[DFT-r2SCAN] V_O–S complex near the a-HfO2/a-In2O3 interface, at a depth of 5.4 Å in amorphous HfO2 from interface 1 (remark: one site in one model; one charge is only metastable; the same calculation in HSE06 missed its lab check): Et − Ev (+2/+1), a-In2O3 = 1.30 eV
[DFT-r2SCAN] Si on a Hf site at the (-111) twin boundary of monoclinic HfO2, substituting on the most open Hf site, charge 0, one solute atom per 1.32 nm² (remark: not checked against measurements): E_seg vs. substitutional solute in bulk HfO2 (E_seg < 0: segregation favored) = -1.02 eV
[r2SCAN+rVV10] tantalum (110) surface, bare before adsorption, with 1.1 × 10¹⁴ Cl atoms/cm² adsorbed, 0.92 nm² supercell (remark: from a provisional projection): pre-modification mean ICOHP of the Ta-Ta back bonds that survive, at surface Ta that becomes bonded to 1 added Cl = -2.38 eV, mean ICOHP per intact Ta–Ta back bond in the modified surface, surface Ta carrying 1 added Cl = -2.24 eV
[r2SCAN molecular dynamics] structurally rearranged amorphous Si3N4 surface bearing NH2 and NH groups, one impact of a neutral 25 eV H atom, perpendicular incidence, aimed 0.1 Å off the highest Si atom, path 0.60 Å from H (0.7 Å above the top) and 0.66 Å from N (at the top), substrate at 0 K, depths from the host's highest atom, positive downward, negative above (remark: one trajectory, not a mean; a learned potential made the glass): projectile nearest-neighbour distance after 22.2 fs = 2.99 Å
[rev-vdW-DF2//r2SCAN+rVV10] (2×2) N-adatom reconstruction of InN(0001) (otherwise H-covered), reaction C2H5* → C2H5(g) (desorption of a radical) at a surface N adatom, H on an adjacent In, 1.30 nm² surface cell (remark: not checked against measurements): reaction energy for desorption = 3.90 eV
[ωB97X-D3(BJ)] transition state of the gas-phase reaction Ru(dmpd)2 + Si(NH2)4 → Ru(dmpd)(NH2) + Si(NH2)3(CH(C(CH2)(CH3))2), singlet path; second reactant: a molecular model of an amino group; surface modeled: silicon nitride; dmpd: 2,4-dimethylpentadienyl (remark: another of the model's groups binds in the highest saddle, which may lie too low): absolute value of the imaginary frequency = 212 cm-1, ruthenium–silicon interatomic distance for the additional bond joining the reactants = 2.75 Å, Mayer bond order of the additional Ru–Si bond between the two reactants = 0.14, ruthenium–nitrogen interatomic distance for the additional bond joining the reactants = 2.17 Å, Mayer bond order of the additional Ru–N bond between the two reactants = 0.40, Hirshfeld charge of the first reactant fragment = -0.11 e
[DFT-PBEsol] hydroxylated hexagonal La2O3(0001), with 10.0 OH per nm², band of the Hf-O stretch of OH bonded to Hf and two La (mixed with the skeletal bend at La bonded to eight O; one mode per cell) at the reacting site after the step O-HfCl3* + H2O → O-HfCl2(OH)* + HCl (earlier: HfCl4 binds at O-H and loses Cl as HCl), 1.2 nm² cell (remark: one of several forms of this termination; the product may have lower forms): mean length of the bonds involved in the stretch = 2.051 Å
[HSE06 on r2SCAN geometries] amorphous Ga2O3, O atom (bonded to 3 Ga; 3.33 Å from the defect) at an O vacancy (charge 0; the missing O was bonded to 4 Ga; nearest metals Ga at 2.0 Å, Ga at 2.1 Å, Ga at 2.3 Å, Ga at 2.3 Å and Ga at 3.1 Å) (remark: such values missed their lab check; a learned potential made the glass): C_Q(¹⁷O) = 6.29 MHz
[HSE06-D3(BJ)//r2SCAN+rVV10] α-cristobalite SiO2(101) at a hydroxyl coverage of 4.9 nm⁻² (one OH per silanol Si), reaction O-AlMe(OiPr)* + NH3 → O-AlMe(NH2)* + iPrOH (co-reactant's ligand exchange; following O-H* + AlMe2(OiPr) → O-AlMe(OiPr)* + CH4; the grafted Al is bonded to one O and one OH of the surface), cell area 1.63 nm²: computed band gap of the thin slab before the reaction step (surface states included) = 6.21 eV, highest occupied orbital energy E_HOMO of the unreacted slab (vacuum level at zero) = -7.51 eV, lowest unoccupied orbital energy of the unreacted slab on the vacuum scale = -1.30 eV, computed transition-state bandgap of the thin slab with surface states included = 6.40 eV
[DFT-r2SCAN] additional C atom in a-TiSi, one cell, most favorable site, Ti–2.06/2.10/2.13/2.19/2.19/2.21 Å, ZPE neglected (remark: not checked against measurements; a site's energy may be too low, if the glass itself settled; a most stable site has a host atom moved to another place, and a lower one may have been missed; a learned potential made the glass): E_sol per atom at the most stable site, diamond reference = -0.70 eV
[r2SCAN+rVV10//rev-vdW-DF2] solid Mn(C10H27Si3)(C9H21Si2) (C10H27Si3 has SMILES C[Si](C)(C)[C-]([Si](C)(C)C)[Si](C)(C)C, C9H21Si2 has SMILES C[Si](C)(C)C=C[CH-][Si](C)(C)C), molecular solid crystallizing in P-1, primitive cell containing 2 formula units (remark: the same calculation in rev-vdW-DF2 missed its lab check on differences between like compounds): E_sub (no ZPE or thermal corrections) = 138.6 kJ mol⁻¹, subl. enthalpy (298 K) = 135.6 kJ mol⁻¹
[DFT-PBEsol] in-plane Zn diffusion at the Cu(111)/TiN(111) coincidence interface (N-terminated TiN), domain-matched at 4:3 surface unit cells, 30° twist, TiN carrying strains of -2.4% and -2.4% (remark: the same calculation in r2SCAN missed its lab check; an idealized interface): [-101] diffusion activation energy, migration plus any defect formation = 0.98 eV, [1-21] diffusion activation energy, migration plus any defect formation = 0.98 eV, change in diffusion activation energy from bulk to boundary (direction of lowest activation energy) = -1.03 eV, activation enthalpy of s·δ·Dgb relative to volume diffusion, lowest-energy direction = -1.05 eV
[DFT-r2SCAN] amorphous In-Ga oxide (In:Ga = 1:1), O atom (bonded to 1 In and 2 Ga at 1.83 to 2.11 Å), defect-free, quenched sample 6 (remark: such values missed their lab check; a learned potential made the glass): C_Q(¹⁷O) = 5.38 MHz, asymmetry ηQ of the quadrupole coupling tensor = 0.11
[r2SCAN+rVV10] one Sc atom on free-standing pristine monolayer GaSe, where it lands: QTAIM charge of Sc = 1.55 e, site-projected moment of Sc (Hirshfeld scheme) = 0.33 μ_B, total magnetisation = 1 μ_B, nearest-neighbour Sc–Se distance = 2.56 Å, nearest-neighbour Sc–Ga distance = 2.60 Å
[rev-vdW-DF2] CCCC(C)O adsorbate on Al/Cu-terminated η2-CuAl(001) slab (axes b < c < a) (remark: this method missed its lab check; the surface itself rearranges): formation energy (gas-phase references: CH4, H2O, H2) = 8.81 eV
[HISS] a regular Si-N bond near the interface of nitrided SiO2 on the polar faces of 4H-SiC, 0.3 Å into the amorphous SiO2 from interface 1, the Si face, (0001), of 4H-SiC against nitrided SiO2, total charge 0, reaction: Si-N + HF → Si-F + H-N (remark: one path at one site in one model; an end point may not be fully relaxed; not checked against measurements): final-state energy relative to the isolated neutral site and gas-phase HF = 0.96 eV
[HISS] Si, pair made of Fe at an interstitial site and Ge at a substitutional site, total magnetic moment 3 μB for q = +1 and 2 μB for q = 0 (remark: the pair isn't bound at some charges; such barriers missed their lab check, and real ones can be far lower): classical electron capture barrier at charge +1 from the configuration coordinate diagram = 0.03 eV, non-radiative electron-capture barrier by Marcus theory, starting from charge state +1 = 0.03 eV, Marcus hole-capture barrier, q = 0 = 2.36 eV
[DFT-r2SCAN] a-InZnO (In:Zn = 5:1), O atom (of a hydroxyl; neighbours In at 2.10 Å (which has 5 O), In at 2.23 Å (5 O), In at 2.36 Å (6 O); H at 1.018 Å; 1.02 Å from the defect) at an O vacancy holding two H (charge +2; as one H on metal and a hydroxyl; the missing O was bonded to 2 In and 1 Zn; nearest metals Zn at 1.9 Å, In at 2.3 Å, In at 2.5 Å, Zn at 2.7 Å and In at 3.4 Å) (remark: such values missed their lab check; a learned potential made the glass; the sign means little, as η is near 1): C_Q(¹⁷O) = -3.52 MHz, asymmetry ηQ of the quadrupole coupling tensor = 0.95
[DFT-r2SCAN] MoSi2 [I4/mmm, tetragonal], S trapped at a vacancy of Si, S with 5 Mo and 9 Si neighbors, including Si vacancy formation, chemical potentials from gaseous S2 for S and the pure element for Si (remark: not checked against measurements; vacancy energies converge slowly with the cell's size in this crystal): solution energy E_sol excluding zero-point energy = 1.02 eV, solution energy E_sol including zero-point energy = 1.05 eV
[rev-vdW-DF2] clean W(110), band of the symmetric Si-C stretch of CH3 bonded to Si and W (one mode per cell) at the reacting site after the step SiMe3(NMe2) → SiMe3* + NMe2*, 1.1 nm² surface cell (remark: not checked against measurements; the product may have lower forms): absolute IR intensity A per cell (E-field perpendicular to the surface) = 2.5 km/mol
[PBEsol on HSE06 geometries] bixbyite In2O3 [Ia-3, cubic], pair made of the O self-interstitial and a substitutional Ti impurity at the In site, charge +2, spin 1/2, on the In site with 6 O at a mean 2.19 Å, about C1 symmetry, nucleus: Ti with 7 O at 1.91 to 2.13 Å, part of the defect, 2.13 Å from the atom with the most spin: net unpaired spin inside the atomic Voronoi polyhedron = -0.018 electrons
[DFT-r2SCAN] IrSi [Pnma, orthorhombic], P trapped at a vacancy of Ir, P–Ir coordination number 5, V_Ir rearranged to V_Si + Si_Ir (remark: not checked against measurements; the lowest interstitial has a host atom off its site, which may take a high barrier to reach; in the undisturbed crystal it would dissolve less, bind to vacancies more strongly and perhaps move faster): vacancy trapping energy of interstitial phosphorus neglecting zero-point energy (positive when trapping is favorable) = 1.87 eV, ZPE-corrected binding energy of interstitial phosphorus to the vacancy (positive for attraction) = 1.87 eV
[LAK on r2SCAN geometries] amorphous oxide with a metal composition of In:Ga:Zn = 2:3:1, O atom (bonded to 1 In, 2 Ga and 1 Zn; 3.43 Å from the defect) at interstitial H (charge +1; as a hydroxyl; nearest metals Zn at 2.5 Å, Ga at 2.6 Å, In at 2.6 Å, In at 2.7 Å and In at 2.7 Å) (remark: such values missed their lab check; a learned potential made the glass): C_Q(¹⁷O) = 2.58 MHz
[DD-r2SCAN] monoclinic ZrO2 [P21/c, monoclinic], substitutional Ga impurity at the Zr site, M_tot = 2 μ_B at q = +1, M_tot = 1 μ_B at q = 0, metastable state at q = 0 (remark: the same atoms are lower as another defect; the host itself traps this carrier about as well): (0/+) level relative to the valence band maximum = 1.07 eV, (0/+) level's depth below the conduction band minimum = 4.94 eV
[transition-state theory on r2SCAN+rVV10] amorphous-phase Hf2Si2O5N2, reaction Si-N + H2 → Si-H + H-N of one molecule with one Si-N bond, at one 1.68 Å bond picked for a low transition state, with the attacked Si bonded to 2 O and 2 N, and the leaving N to 2 Si and 1 Hf at angles of 121° and 128° to the bond (remark: not checked against measurements; a learned potential made the glass; other bonds change too; the search is unsure in glasses with a metal; includes the molecule's move from another atom, where it may react more easily; the attacked bond doesn't fully break; no tunnelling or back reaction): intrinsic rate constant at 400 °C with the molecule in place at the bond (log10 of the value in s⁻¹) = 3.8, intrinsic rate constant at 900 °C with the molecule in place at the bond (log10 of the value in s⁻¹) = 7.4
[ωB97M-V/SMD//B3LYP-D4] the second transition state in the aqueous oxidation of the Si-C bond of Si(OSiH3)2(OH)-CH3 (a cluster model of a low-k organosilicate) by H2O2, 3 further explicit waters, etchant at 1 mol/L, multistep oxidation; at this point: C-O forms, Si-C breaks, O-O breaks and H transfer (remark: probably too high, as this functional overestimates saddles with a long O-O bond): Wiberg bond index (WBI) for the Si-C bond to the departing group = 0.57, intrinsic atomic orbital partial charge on the central silicon atom = 1.80 e, IAO atomic charge on the departing C atom = -0.80 e
[PBEsol on HSE06 geometries] ZrHfO4 [Pc, monoclinic], pair made of an O monovacancy and a substitutional La impurity at the Hf site, polar orthorhombic phase, Hf and Zr in alternate (001) planes, charge +2, spin 1/2, on the O site with 2 Hf and 1 Zr at a mean 2.11 Å, about C1 symmetry, nucleus: Zr with 7 O at 2.05 to 2.23 Å, 3.16 Å from the atom with the most spin (remark: the defect's images may have set the spin's place): ⁹¹Zr quadrupole coupling constant CQ = 16.1 MHz, net unpaired spin inside the atomic Voronoi polyhedron = -0.005 electrons
[HSE06 on r2SCAN geometries] amorphous oxide with a metal composition of In:Ga:Zn = 1:1:4, Zn atom (bonded to 4 O; 3.72 Å from the defect) at an O vacancy (charge 0; the missing O was bonded to 2 In and 2 Zn; nearest metals In at 1.5 Å, Zn at 1.8 Å, Zn at 2.2 Å, Ga at 3.0 Å and In at 3.1 Å) (remark: such values missed their lab check; a learned potential made the glass; the sign means little, as η is near 1): ⁶⁷Zn quadrupolar coupling constant C_Q = 18.1 MHz
[DFT-r2SCAN] additional Cl atom in a-Ta50C25N25, in one cell, at the highest saddle of the easiest endless path, with nearby atoms Ta 2.44, Ta 2.48, C 2.49, Ta 2.51, Ta 2.62, N 2.70, C 2.76, N 2.77, C 2.79, Ta 2.83, Ta 3.00 Å away, without zero-point energy (remark: not checked against measurements; for H in metallic glasses such barriers are mostly above the measured ones; a learned potential made the glass): activation energy Qp for permeation from gaseous Cl2 on a per-atom basis = 4.29 eV
[binary-encounter-Bethe (BEB) theory on G0W0 levels//ωB97X-D3(BJ)] gaseous SnMe3(CH2Ph), name: (benzyl)trimethyltin (remark: not checked against measurements): total electron impact ionisation cross-section at 10 eV = 0.573 Å², total electron impact ionisation cross-section at 12 eV = 2.13 Å², total electron impact ionisation cross-section at 15 eV = 5.63 Å², total electron impact ionisation cross-section at 20 eV = 12.9 Å², total electron impact ionisation cross-section at 30 eV = 23.0 Å², total electron impact ionisation cross-section at 50 eV = 30.4 Å²
[r2SCAN+rVV10] a single W adatom on Cu(100) with Ti in a quarter of its top layer (remark: this method missed its lab check on metal adatoms; the adatom is metastable, as it's lower once it enters or rearranges the surface; the added element's arrangement is assumed): adatom adsorption energy, E_ads = E(slab+atom) − E(slab) − E(atom) = -4.666 eV
[RPBE] interstitial C at the Σ5 (310)[001] symmetric tilt grain boundary in bcc Mo, one C atom per 0.31 nm² of boundary, pulled along its normal at 0 K with the lateral lattice held, 52-site bicrystal 5.2 Å across at its narrowest with boundaries 13 Å apart, strain counted from the clean bicrystal's length, tension positive (remark: not fully relaxed): stress along the loading direction at 15% strain = 20.4 GPa